Computed values

formula & system & functional & remark & result \\
\hline
Al-terminated A15 Mo3Al(111) with a flat, clean surface & primitive 2D unit cell of the surface & LAK + Boltzmann transport & the same calculation in r2SCAN missed its lab check on pure metals & 1 − p, with p the Fuchs specularity parameter (0 for specular reflection) 1.158; one surface's contribution to (ρ − ρ$_{0}$)d in a thick film 26.18 μΩ cm nm; pre-relaxation diffuseness 1 - p of electron scattering (0 if perfectly specular) 1.179; Δρ·d per surface, thick-film limit, p = 0 22.62 μΩ cm nm \\
L10 TiAl(111) with one adsorbed F atom per cell & 111 Å² surface cell & LAK + Boltzmann transport & the same calculation in r2SCAN missed its lab check on pure metals & 1 − p, with p the Fuchs specularity parameter (0 for specular reflection) 0.831; direction-averaged (ρ − ρ$_{bulk}$)·d per surface of a thick film 15.14 μΩ cm nm; resistivity size-effect coefficient per surface, Δρ × t, thick-film limit, transport along [1$\bar{1}$0] 11.71 μΩ cm nm; resistivity size-effect coefficient per surface, Δρ × t, thick-film limit, transport along [11$\bar{2}$] 18.56 μΩ cm nm; diffuse scattering cross section per defect 2.6 Å²; Δ(ρt) relative to the clean surface, per defect per nm² 0.47 μΩ cm nm \\
CsCl-type RuSi(110) with one adsorbed F atom per cell & 96 Å² surface cell & PBEsol + Boltzmann transport & the same calculation in r2SCAN missed its lab check on pure metals; a wider cell would probably scatter more & 1 − p, with p the Fuchs specularity parameter (0 for specular reflection) 0.331; direction-averaged (ρ − ρ$_{bulk}$)·d per surface of a thick film 10.26 μΩ cm nm; resistivity size-effect coefficient per surface, Δρ × t, thick-film limit, transport along [001] 5.91 μΩ cm nm; resistivity size-effect coefficient per surface, Δρ × t, thick-film limit, transport along [1$\bar{1}$0] 14.62 μΩ cm nm; diffuse scattering cross section per defect 7.3 Å²; Δ(ρt) relative to the clean surface, per defect per nm² 2.25 μΩ cm nm \\
NiSi$_{2}$(111) (CaF2 structure type, Si termination) + 1 adsorbed Ta atom per surface unit of the calculation & terminated with the top layer 0.78 Å above the next ((Ni)) layer, surface cell area 151 Å² & r2SCAN + Boltzmann transport & this method missed its lab check on pure metals & 1 − p, with p the Fuchs specularity parameter (0 for specular reflection) 0.638; one surface's contribution to (ρ − ρ$_{0}$)d in a thick film 19.36 μΩ cm nm; diffuse scattering cross section per defect 21.6 Å²; Δ(ρt) relative to the clean surface, per defect per nm² 6.54 μΩ cm nm \\
Pd/Si-terminated Fe2P-type Pd2Si(0001) with 12.4 O atoms per nm², deposited at random and annealed & mean of 2 samples, cut with its top layer 1.75 Å above the next (Pd/Si) layer, termination variant 1, 145 Å² surface cell & LAK + Boltzmann transport & the same calculation in r2SCAN missed its lab check on pure metals; some of the deposited atoms didn't stay & 1 − p, with p the Fuchs specularity parameter (0 for specular reflection) 0.515; one surface's contribution to (ρ − ρ$_{0}$)d in a thick film 24.75 μΩ cm nm \\
CsCl-type IrAl(110) capped with a thin melt-quenched TiN layer & overlayer of 43 atoms/nm², configurational average (n = 2), 101 Å² surface supercell & r2SCAN + Boltzmann transport & this method missed its lab check on pure metals; a learned potential made the layer; so thin a layer can crystallize, which makes the result depend on the cell; a wider cell would probably scatter more & 1 − p, with p the Fuchs specularity parameter (0 for specular reflection) 0.403; direction-averaged (ρ − ρ$_{bulk}$)·d per surface of a thick film 17.51 μΩ cm nm; resistivity size-effect coefficient per surface, Δρ × t, thick-film limit, transport along [001] 7.80 μΩ cm nm; resistivity size-effect coefficient per surface, Δρ × t, thick-film limit, transport along [1$\bar{1}$0] 26.91 μΩ cm nm \\
hcp Ru(11-20) under a thin melt-quenched RuO2 layer & layer of 41 atoms per nm², mean of 2 samples, 80 Å² surface cell & PBEsol + Boltzmann transport & the same calculation in r2SCAN missed its lab check; a learned potential made the layer & 1 − p, with p the Fuchs specularity parameter (0 for specular reflection) 0.764; direction-averaged (ρ − ρ$_{bulk}$)·d per surface of a thick film 5.91 μΩ cm nm; resistivity size-effect coefficient per surface, Δρ × t, thick-film limit, transport along [0001] 3.42 μΩ cm nm; resistivity size-effect coefficient per surface, Δρ × t, thick-film limit, transport along [1$\bar{1}$00] 8.41 μΩ cm nm \\
Al/Pd-terminated B20 PdAl(100) with a flat, clean surface & terminated with the top layer 0.96 Å above the next (Al/Pd) layer, (1×1) surface cell & PBEsol + Boltzmann transport & the same calculation in r2SCAN missed its lab check on pure metals; leaves out conduction by topological surface states & 1 − p, with p the Fuchs specularity parameter (0 for specular reflection) 0.362; direction-averaged (ρ − ρ$_{bulk}$)·d per surface of a thick film 13.08 μΩ cm nm; surface-scattering resistivity × thickness per surface of a thick film, for transport along the more conductive of two perpendicular surface axes 12.88 μΩ cm nm; additional resistivity × thickness (Δρ·t) due to one surface of a thick film, with current flowing along the higher-resistance of two perpendicular surface axes 13.28 μΩ cm nm; pre-relaxation diffuseness 1 - p of electron scattering (0 if perfectly specular) 0.345; Δρ·d per surface, thick-film limit, p = 0 36.09 μΩ cm nm \\
Al-terminated D513 Ni2Al3(10-10) with a flat, clean surface & primitive surface cell & r2SCAN + Boltzmann transport & this method missed its lab check on pure metals & 1 − p, with p the Fuchs specularity parameter (0 for specular reflection) 0.277; direction-averaged (ρ − ρ$_{bulk}$)·d per surface of a thick film 8.59 μΩ cm nm; resistivity size-effect coefficient per surface, Δρ × t, thick-film limit, transport along [1$\bar{2}$10] 3.44 μΩ cm nm; resistivity size-effect coefficient per surface, Δρ × t, thick-film limit, transport along [0001] 13.74 μΩ cm nm; pre-relaxation diffuseness 1 - p of electron scattering (0 if perfectly specular) 0.219; Δρ·d per surface, thick-film limit, p = 0 31.02 μΩ cm nm \\
clean, flat fcc Rh(111) surface & primitive 2D unit cell of the surface & PBEsol + Boltzmann transport & the same calculation in r2SCAN missed its lab check & 1 − p, with p the Fuchs specularity parameter (0 for specular reflection) 0.630; one surface's contribution to (ρ − ρ$_{0}$)d in a thick film 3.29 μΩ cm nm; pre-relaxation diffuseness 1 - p of electron scattering (0 if perfectly specular) 0.629; Δρ·d per surface, thick-film limit, p = 0 5.22 μΩ cm nm \\
bcc Mo(110) with a thin SiC capping layer made by melt-quenching & overlayer of 45 atoms/nm², configurational average (n = 2), 112 Å² surface supercell & LAK + Boltzmann transport & the same calculation in r2SCAN missed its lab check; a learned potential made the layer & 1 − p, with p the Fuchs specularity parameter (0 for specular reflection) 0.734; direction-averaged (ρ − ρ$_{bulk}$)·d per surface of a thick film 7.99 μΩ cm nm; resistivity size-effect coefficient per surface, Δρ × t, thick-film limit, transport along [001] 9.87 μΩ cm nm; resistivity size-effect coefficient per surface, Δρ × t, thick-film limit, transport along [1$\bar{1}$0] 6.11 μΩ cm nm \\
clean, flat (20$\bar{1}$) facet of C2/m-structured CuAl with Al termination & cut with its top layer 0.51 Å above the next (Al) layer, termination variant 1, primitive surface cell, cell with β = 125° & PBEsol + Boltzmann transport & the same calculation in r2SCAN missed its lab check on pure metals & 1 − p, with p the Fuchs specularity parameter (0 for specular reflection) 0.661; direction-averaged (ρ − ρ$_{bulk}$)·d per surface of a thick film 15.51 μΩ cm nm; resistivity size-effect coefficient per surface, Δρ × t, thick-film limit, transport along [010] 7.93 μΩ cm nm; resistivity size-effect coefficient per surface, Δρ × t, thick-film limit, transport along [102] 23.18 μΩ cm nm; pre-relaxation diffuseness 1 - p of electron scattering (0 if perfectly specular) 0.660; Δρ·d per surface, thick-film limit, p = 0 23.45 μΩ cm nm \\
hcp Ru(11-20) roughened by a two-layer-high mound of about one monolayer of its own atoms & 80 Å² surface cell & LAK + Boltzmann transport & the same calculation in r2SCAN missed its lab check & 1 − p, with p the Fuchs specularity parameter (0 for specular reflection) 0.803; direction-averaged (ρ − ρ$_{bulk}$)·d per surface of a thick film 6.16 μΩ cm nm; resistivity size-effect coefficient per surface, Δρ × t, thick-film limit, transport along [0001] 3.58 μΩ cm nm; resistivity size-effect coefficient per surface, Δρ × t, thick-film limit, transport along [1$\bar{1}$00] 8.74 μΩ cm nm \\
bcc W(100) with a thin TiN capping layer made by melt-quenching & overlayer of 44 atoms/nm², configurational average (n = 2), 161 Å² surface supercell & PBEsol + Boltzmann transport & the same calculation in r2SCAN missed its lab check; a learned potential made the layer; the bare face reconstructs in this cell; so thin a layer can crystallize, which makes the result depend on the cell; a lower electronic state was found but not used & 1 − p, with p the Fuchs specularity parameter (0 for specular reflection) 0.761; one surface's contribution to (ρ − ρ$_{0}$)d in a thick film 13.17 μΩ cm nm \\
smooth, clean C49-TiSi$_{2}$(010) surface, Si-terminated & as-cut d$_{12}$ = 1.99 Å, second layer (Ti), 1x1 surface unit cell & LAK + Boltzmann transport & the same calculation in r2SCAN missed its lab check on pure metals & 1 − p, with p the Fuchs specularity parameter (0 for specular reflection) 0.066; direction-averaged (ρ − ρ$_{bulk}$)·d per surface of a thick film 1.52 μΩ cm nm; resistivity size-effect coefficient per surface, Δρ × t, thick-film limit, transport along [100] 2.54 μΩ cm nm; resistivity size-effect coefficient per surface, Δρ × t, thick-film limit, transport along [001] 0.50 μΩ cm nm; pre-relaxation diffuseness 1 - p of electron scattering (0 if perfectly specular) 0.048; Δρ·d per surface, thick-film limit, p = 0 22.89 μΩ cm nm \\
CsCl-type IrAl(110) with one surface Ir vacancy per cell & surface cell area 101 Å² & LAK + Boltzmann transport & the same calculation in r2SCAN missed its lab check on pure metals; a wider cell would probably scatter more & 1 − p, with p the Fuchs specularity parameter (0 for specular reflection) 0.394; direction-averaged (ρ − ρ$_{bulk}$)·d per surface of a thick film 19.25 μΩ cm nm; resistivity size-effect coefficient per surface, Δρ × t, thick-film limit, transport along [001] 9.43 μΩ cm nm; resistivity size-effect coefficient per surface, Δρ × t, thick-film limit, transport along [1$\bar{1}$0] 29.37 μΩ cm nm; diffuse scattering cross section per defect 11.1 Å²; Δ(ρt) relative to the clean surface, per defect per nm² 5.40 μΩ cm nm \\
Mo/Si-terminated A15 Mo3Si(100) with 8.4 O atoms per nm², deposited at random and annealed & 2 structures sampled and averaged, surface repeat unit of 95 Å² & r2SCAN + Boltzmann transport & this method missed its lab check on pure metals & 1 − p, with p the Fuchs specularity parameter (0 for specular reflection) 0.685; direction-averaged (ρ − ρ$_{bulk}$)·d per surface of a thick film 13.66 μΩ cm nm; surface-scattering resistivity × thickness per surface of a thick film, for transport along the more conductive of two perpendicular surface axes 12.88 μΩ cm nm; additional resistivity × thickness (Δρ·t) due to one surface of a thick film, with current flowing along the higher-resistance of two perpendicular surface axes 14.47 μΩ cm nm \\
CsCl-type ScAl(110) with one H adatom per surface cell & surface cell area 128 Å² & PBEsol + Boltzmann transport & the same calculation in r2SCAN missed its lab check on pure metals; the bare face reconstructs in this cell & 1 − p, with p the Fuchs specularity parameter (0 for specular reflection) 0.135; direction-averaged (ρ − ρ$_{bulk}$)·d per surface of a thick film 5.12 μΩ cm nm; resistivity size-effect coefficient per surface, Δρ × t, thick-film limit, transport along [001] 4.02 μΩ cm nm; resistivity size-effect coefficient per surface, Δρ × t, thick-film limit, transport along [1$\bar{1}$0] 6.16 μΩ cm nm; diffuse scattering cross section per defect 11.5 Å²; Δ(ρt) relative to the clean surface, per defect per nm² 4.37 μΩ cm nm \\
fcc Al(111) with a N coverage of 8.1 atoms/nm², randomly deposited and annealed & 2 structures sampled and averaged, surface repeat unit of 111 Å² & r2SCAN + Boltzmann transport & this method missed its lab check & 1 − p, with p the Fuchs specularity parameter (0 for specular reflection) 0.847; one surface's contribution to (ρ − ρ$_{0}$)d in a thick film 8.02 μΩ cm nm \\
clean, flat (0001) facet of P63/mmc-structured Al$_{3}$Ir with Al termination & terminated with the top layer 1.32 Å above the next (Al/Ir) layer, (1×1) surface cell & LAK + Boltzmann transport & the same calculation in r2SCAN missed its lab check on pure metals & 1 − p, with p the Fuchs specularity parameter (0 for specular reflection) 0.003; one surface's contribution to (ρ − ρ$_{0}$)d in a thick film 0.20 μΩ cm nm; pre-relaxation diffuseness 1 - p of electron scattering (0 if perfectly specular) 0.003; Δρ·d per surface, thick-film limit, p = 0 79.06 μΩ cm nm \\
hcp Ru(0001) under a thin melt-quenched TaN layer & layer of 43 atoms per nm², mean of 2 samples, 101 Å² surface cell & LAK + Boltzmann transport & the same calculation in r2SCAN missed its lab check; a learned potential made the layer & 1 − p, with p the Fuchs specularity parameter (0 for specular reflection) 0.752; one surface's contribution to (ρ − ρ$_{0}$)d in a thick film 5.39 μΩ cm nm \\
ideal flat Si-terminated IrSi(101) surface in the MnP-type phase, free of adsorbates & cut with its top layer 0.52 Å above the next (Si) layer, termination variant 1, primitive surface cell & PBEsol + SOC + Boltzmann transport & the same calculation in r2SCAN missed its lab check on pure metals & 1 − p, with p the Fuchs specularity parameter (0 for specular reflection) 0.682; direction-averaged (ρ − ρ$_{bulk}$)·d per surface of a thick film 23.33 μΩ cm nm; resistivity size-effect coefficient per surface, Δρ × t, thick-film limit, transport along [010] 0.64 μΩ cm nm; resistivity size-effect coefficient per surface, Δρ × t, thick-film limit, transport along [10$\bar{1}$] 46.24 μΩ cm nm; pre-relaxation diffuseness 1 - p of electron scattering (0 if perfectly specular) 0.626; Δρ·d per surface, thick-film limit, p = 0 34.22 μΩ cm nm \\
Os$_{2}$Al$_{3}$-type Ru$_{2}$Al$_{3}$(110) exposed to 7.7 oxygen atoms per nm², deposited randomly, post-deposition annealed & 2 structures sampled and averaged, surface repeat unit of 155 Å² & LAK + Boltzmann transport & the same calculation in r2SCAN missed its lab check on pure metals & 1 − p, with p the Fuchs specularity parameter (0 for specular reflection) 0.781; direction-averaged (ρ − ρ$_{bulk}$)·d per surface of a thick film 40.07 μΩ cm nm; resistivity size-effect coefficient per surface, Δρ × t, thick-film limit, transport along [1$\bar{1}$0] 24.15 μΩ cm nm; resistivity size-effect coefficient per surface, Δρ × t, thick-film limit, transport along [001] 55.98 μΩ cm nm \\
clean, flat fcc Cu(111) surface & surface cell area 89 Å² & LAK + Boltzmann transport & the same calculation in r2SCAN missed its lab check & 1 − p, with p the Fuchs specularity parameter (0 for specular reflection) 0.203; one surface's contribution to (ρ − ρ$_{0}$)d in a thick film 2.38 μΩ cm nm; pre-relaxation diffuseness 1 - p of electron scattering (0 if perfectly specular) 0.203; Δρ·d per surface, thick-film limit, p = 0 11.74 μΩ cm nm \\
bcc Mo(110) with a thin Si$_{3}$N$_{4}$ capping layer made by melt-quenching & overlayer of 50 atoms/nm², configurational average (n = 2), 112 Å² surface supercell & r2SCAN + Boltzmann transport & this method missed its lab check; a learned potential made the layer & 1 − p, with p the Fuchs specularity parameter (0 for specular reflection) 0.733; direction-averaged (ρ − ρ$_{bulk}$)·d per surface of a thick film 7.72 μΩ cm nm; resistivity size-effect coefficient per surface, Δρ × t, thick-film limit, transport along [001] 9.19 μΩ cm nm; resistivity size-effect coefficient per surface, Δρ × t, thick-film limit, transport along [1$\bar{1}$0] 6.26 μΩ cm nm \\
CsCl-type NiAl(110) exposed to 4.3 chlorine atoms per nm², deposited randomly, post-deposition annealed & 2 structures sampled and averaged, surface repeat unit of 93 Å² & LAK + Boltzmann transport & the same calculation in r2SCAN missed its lab check on pure metals & 1 − p, with p the Fuchs specularity parameter (0 for specular reflection) 0.639; direction-averaged (ρ − ρ$_{bulk}$)·d per surface of a thick film 8.89 μΩ cm nm; resistivity size-effect coefficient per surface, Δρ × t, thick-film limit, transport along [001] 7.01 μΩ cm nm; resistivity size-effect coefficient per surface, Δρ × t, thick-film limit, transport along [1$\bar{1}$0] 10.77 μΩ cm nm \\
D022 Al3Hf(112) under a thin melt-quenched Al2O3 layer & overlayer of 52 atoms/nm², configurational average (n = 2), 116 Å² surface supercell & PBEsol + Boltzmann transport & the same calculation in r2SCAN missed its lab check on pure metals; a learned potential made the layer & 1 − p, with p the Fuchs specularity parameter (0 for specular reflection) 0.846; direction-averaged (ρ − ρ$_{bulk}$)·d per surface of a thick film 22.37 μΩ cm nm; resistivity size-effect coefficient per surface, Δρ × t, thick-film limit, transport along [11$\bar{1}$] 26.19 μΩ cm nm; resistivity size-effect coefficient per surface, Δρ × t, thick-film limit, transport along [1$\bar{1}$0] 18.53 μΩ cm nm \\
Al-terminated θ-CuAl2(001) under a thin melt-quenched Al2O3 layer & overlayer of 49 atoms/nm², configurational average (n = 2), 144 Å² surface supercell & PBEsol + Boltzmann transport & the same calculation in r2SCAN missed its lab check on pure metals; a learned potential made the layer & 1 − p, with p the Fuchs specularity parameter (0 for specular reflection) 0.728; one surface's contribution to (ρ − ρ$_{0}$)d in a thick film 13.83 μΩ cm nm \\
MnP-type PtSi(010) with one O adatom per surface cell & surface cell area 134 Å² & LAK + Boltzmann transport & the same calculation in r2SCAN missed its lab check on pure metals & 1 − p, with p the Fuchs specularity parameter (0 for specular reflection) 0.713; direction-averaged (ρ − ρ$_{bulk}$)·d per surface of a thick film 20.42 μΩ cm nm; resistivity size-effect coefficient per surface, Δρ × t, thick-film limit, transport along [100] 20.28 μΩ cm nm; resistivity size-effect coefficient per surface, Δρ × t, thick-film limit, transport along [001] 20.57 μΩ cm nm; diffuse scattering cross section per defect 52.6 Å²; Δ(ρt) relative to the clean surface, per defect per nm² 15.08 μΩ cm nm \\
bcc Mo(110) surface with one Ti adatom per surface cell & surface cell area 112 Å² & r2SCAN + Boltzmann transport & this method missed its lab check & 1 − p, with p the Fuchs specularity parameter (0 for specular reflection) 0.434; direction-averaged (ρ − ρ$_{bulk}$)·d per surface of a thick film 4.58 μΩ cm nm; resistivity size-effect coefficient per surface, Δρ × t, thick-film limit, transport along [001] 5.26 μΩ cm nm; resistivity size-effect coefficient per surface, Δρ × t, thick-film limit, transport along [1$\bar{1}$0] 3.89 μΩ cm nm; diffuse scattering cross section per defect 36.9 Å²; Δ(ρt) relative to the clean surface, per defect per nm² 3.88 μΩ cm nm \\
Si-terminated C40 TaSi2(10-11) with a flat, clean surface & cut with its top layer 0.67 Å above the next (Si) layer, primitive surface cell & r2SCAN + Boltzmann transport & this method missed its lab check on pure metals; a lower electronic state was found but not used & 1 − p, with p the Fuchs specularity parameter (0 for specular reflection) 0.519; direction-averaged (ρ − ρ$_{bulk}$)·d per surface of a thick film 20.70 μΩ cm nm; resistivity size-effect coefficient per surface, Δρ × t, thick-film limit, transport along [1$\bar{2}$10] 14.51 μΩ cm nm; resistivity size-effect coefficient per surface, Δρ × t, thick-film limit, transport along [10$\bar{1}$$\bar{2}$] 26.84 μΩ cm nm; pre-relaxation diffuseness 1 - p of electron scattering (0 if perfectly specular) 0.546; Δρ·d per surface, thick-film limit, p = 0 39.87 μΩ cm nm \\
bcc W(110) with 4.4 Cl atoms per nm², deposited at random and annealed & mean of 2 samples, 114 Å² surface cell & LAK + Boltzmann transport & the same calculation in r2SCAN missed its lab check & 1 − p, with p the Fuchs specularity parameter (0 for specular reflection) 0.412; direction-averaged (ρ − ρ$_{bulk}$)·d per surface of a thick film 6.73 μΩ cm nm; resistivity size-effect coefficient per surface, Δρ × t, thick-film limit, transport along [001] 8.15 μΩ cm nm; resistivity size-effect coefficient per surface, Δρ × t, thick-film limit, transport along [1$\bar{1}$0] 5.30 μΩ cm nm \\